compound & case & theory & remark & result \\
\hline
bare β-Ga2O3(010) & etch step CH3F(g) → CH3 (on 1 O) + F (on 2 Ga), with the surface's Ga-O parted (CH3F breaking its C-F bond), 1.37 nm² cell & transition-state theory on RPBE//r2SCAN+rVV10 & not checked against measurements; the surface is metastable, as it has a lower form & log10 of the rate of crossing the barrier in s⁻¹ (from the gas at 1 Torr, per free site, 250 °C) -10.7; log10 of the rate of crossing the barrier in s⁻¹ (from the gas at 1 Torr, per free site, 600 °C) -5.5; log10 of the rate constant of crossing the barrier in s⁻¹ (from the adsorbed state, 25 °C) -12.0; log10 of the rate constant of crossing the barrier in s⁻¹ (from the adsorbed state, 250 °C) -1.8 \\
hydroxylated α-cristobalite SiO$_2$(101) (single silanols, 4.9 OH/nm²) & reaction O-Ti(OEt)3* + H2O → O-Ti(OH)(OEt)2* + EtOH (co-reactant's ligand exchange; following O-H* + Ti(OEt)4 → O-Ti(OEt)3* + EtOH; the grafted Ti is bonded to one O of the surface), 1.63 nm² supercell & transition-state theory on rev-vdW-DF2//r2SCAN+rVV10 & r2SCAN+rVV10 missed its lab check on barriers; the products lie above the transition state & log10 of the rate of crossing the barrier in s⁻¹ (from the gas at 1 Torr, per free site, 300 °C) 4.9; log10 of the rate of crossing the barrier in s⁻¹ (from the gas at 1 Torr, per free site, 400 °C) 4.4; log10 of the rate constant of crossing the barrier in s⁻¹ (from the adsorbed state, 100 °C) 9.8; log10 of the rate constant of crossing the barrier in s⁻¹ (from the adsorbed state, 200 °C) 10.4; log10 of the rate constant of crossing the barrier in s⁻¹ (from the adsorbed state, 300 °C) 10.8; log10 of the rate constant of crossing the barrier in s⁻¹ (from the adsorbed state, 400 °C) 11.0 \\
free sheet of graphene & etch step O2(g) → 2 O (each on 2 C) (O2 breaking its O-O bond), 1.30 nm² surface cell & transition-state theory on rev-vdW-DF2//r2SCAN+rVV10 & not checked against measurements; a lower path may exist & log10 of the rate of crossing the barrier in s⁻¹ (from the gas at 1 Torr, per free site, 25 °C) -48.4; log10 of the rate of crossing the barrier in s⁻¹ (from the gas at 1 Torr, per free site, 250 °C) -26.9; log10 of the rate of crossing the barrier in s⁻¹ (from the gas at 1 Torr, per free site, 600 °C) -15.3; log10 of the rate constant of crossing the barrier in s⁻¹ (from the adsorbed state, 25 °C) -41.4 \\
GaAs (110) (clean surface, in-plane strain −1.5%) & reaction AsH3(g) → AsH2* + H* (dissociative adsorption; AsH2 goes to the Ga atom and H to the As atom) at two bonded surface atoms (bare Ga and bare As), 1.31 nm² surface cell & transition-state theory on HSE06-D3(BJ)//r2SCAN+rVV10 & r2SCAN+rVV10 missed its lab check on barriers & log10 of the rate of crossing the barrier in s⁻¹ (from the gas at 1 Torr, per free site, 400 °C) -0.7; log10 of the rate of crossing the barrier in s⁻¹ (from the gas at 1 Torr, per free site, 550 °C) 0.0; log10 of the rate of crossing the barrier in s⁻¹ (from the gas at 1 Torr, per free site, 700 °C) 0.5; log10 of the rate constant of crossing the barrier in s⁻¹ (from the adsorbed state, 400 °C) 3.8; log10 of the rate constant of crossing the barrier in s⁻¹ (from the adsorbed state, 550 °C) 5.5; log10 of the rate constant of crossing the barrier in s⁻¹ (from the adsorbed state, 700 °C) 6.6 \\